Computed values

We ran PBEsol on HSE06 geometries on the Ga–S complex (Ga$_{\mathrm{Al}}$–S$_{\mathrm{N}}$) in AlN (charge 0, spin 1/2, about Cs symmetry, nucleus: Al with 4 N at 1.87 to 1.90 Å, 4.93 Å from the atom with the most spin, mean of 2 alike) and found that its ²⁷Al nuclear quadrupole coupling constant (NQCC) is 2.05 MHz and its Voronoi spin population of the atom is 0.010 electrons. When the Hf–Mg complex (Hf$_{\mathrm{Al}}$–Mg$_{\mathrm{Al}}$) in alpha-Al$_{2}$O$_{3}$ (charge -1, spin 1/2, about C3 symmetry, nucleus: Al with 6 O at 1.82 to 2.00 Å, 2.9 Å from the atom with the most spin, mean of 3 alike) is calculated with r2SCAN on HSE06 geometries, the ²⁷Al nuclear quadrupole coupling constant (NQCC) is 3.89 MHz and the Voronoi spin population of the atom is 0.003 electrons.